Cs4NaPb(N3)S3 (space group #1) | r2SCAN | volumetric mass density: 3.95 g cm⁻³ | E_coh per atom: 3.31 eV/atom
CuPt-ordered InGaP2 | DD-RSH-CAM with spin-orbit coupling | calculated DD-RSH-CAM minimum direct gap minus fundamental gap: 0.00 eV
AuAlWO6 (space group #51) | r2SCAN | mean atomic volume: 13.1 A^3/atom
Fe2PdAl3 (space group #12) | r2SCAN | K0: 141 GPa
ZrRu2O5 (space group #62) | r2SCAN | formation energy per atom: -1.97 eV/atom
YHfGe2N5 (space group P21/c) | r2SCAN | volumetric mass density: 6.29 g cm⁻³ | E_compound − E_competing phases: 66 meV/atom | E_coh per atom: 5.63 eV/atom
CoCO3F (space group #2) | r2SCAN+U+rVV10 | maximum local magnetic moment: 2.63 Bohr magnetons | saturation magnetisation μ_0M_s: 0.03 T | energy of the lowest non-ferromagnetic order relative to the ferromagnetic state: -10 meV per magnetic atom
CrI2 (space group I41/amd) | r2SCAN+rVV10 | formation energy per atom: -0.59 eV/atom [measured: CrI2 (phase not stated): formation enthalpy -38.5 kcal/mol, or -0.557 eV/atom]
β-HgS (space group F-43m) | r2SCAN+rVV10 | volumetric mass density: 7.54 g cm⁻³ | E_compound − E_competing phases: 42 meV/atom | E_coh per atom: 2.11 eV/atom | total DOS at the Fermi energy: 0.00 per eV per atom [measured: density 7.712 g/cm³ (metacinnabar, X-ray), cohesive energy 95 kcal/mol (four-coordinate structure)]
Cu(C10H10N4)(NO3)2 (space group #2) | r2SCAN+rVV10 (remark: the magnetic order is undecided) | maximum local magnetic moment: 0.64 Bohr magnetons | saturation magnetisation μ_0M_s: 0.03 T | energy of the lowest non-ferromagnetic order relative to the ferromagnetic state: 0.0 meV per magnetic atom
GaSbPo2(11-26) slab (space group #166) | r2SCAN+D4 | workfunction: 4.05 eV
SrInRhO4 (space group Pmc21) | r2SCAN | mean atomic volume: 12.4 A^3/atom
NiAu4S3 (space group #194) | r2SCAN+rVV10 | volumetric mass density: 10.94 g cm⁻³ | E_compound − E_competing phases: 215 meV/atom | E_coh per atom: 3.65 eV/atom | total DOS at the Fermi energy: 0.58 per eV per atom
Li2RuVO6 (space group Pc) | HSE06 | calculated Eg: 1.74 eV
SrPb (space group #63) | r2SCAN | energy liberated on incorporation of N2: 0.58 eV per molecule | first-step N2 uptake by mass: 6.3 %
In5Si2 (space group #123) | r2SCAN | magnetization M: 0.00 μB per atom
Ni2Pd6Ag (space group #139) | r2SCAN | mean atomic volume: 14.3 A^3/atom
AgCuSF6 (space group #1) | r2SCAN+rVV10 | mean atomic volume: 14.6 A^3/atom
SmGdCrNiSi4(112) slab (space group #59) | r2SCAN | surface energy σ: 1.47 J m⁻²
FeSc2RuTe6 (space group #6) | r2SCAN+rVV10 | mean atomic volume: 26.6 A^3/atom
Si3O5NH (space group #8) | the RPA on the volume (on r2SCAN's orbitals) | RPA equilibrium volume: 16.44 A^3/atom
BaZnO (space group #139) | r2SCAN | formation energy per atom: -1.83 eV/atom
BaZrSe3 (space group Pnma), element: Se | r2SCAN, with a core hole | average Se 3d5/2 binding energy (core-hole method): 52.64 eV | span of 3d5/2 XPS binding energies over all selenium sites: 0.02 eV
Ti3MnC4 (space group #65) | r2SCAN | mean atomic volume: 9.8 A^3/atom
Nb3O (space group R-3c) | r2SCAN | magnetization M: 0.00 μB per atom
LaMoN3 (space group #99) | r2SCAN | formation energy per atom: -1.08 eV/atom
S6O18 (space group #148) | r2SCAN+D4 | K0: 13 GPa
MnGeO4 (space group Pmma) | r2SCAN | K0: 254 GPa
ZrCoPd2 (space group P63/mcm) | r2SCAN | volumetric mass density: 9.98 g cm⁻³ | E_compound − E_competing phases: 97 meV/atom | E_coh per atom: 5.19 eV/atom | total DOS at the Fermi energy: 0.58 per eV per atom
CuSn3As5 (space group Cm) | r2SCAN+rVV10 | formation energy per atom: 0.00 eV/atom
HfTa4C4As (space group #194) | r2SCAN | formation energy per atom: -0.77 eV/atom
Hg2Cd3Se5 (space group #119) | r2SCAN+rVV10 | volumetric mass density: 6.57 g cm⁻³ | E_compound − E_competing phases: 12 meV/atom | E_coh per atom: 2.42 eV/atom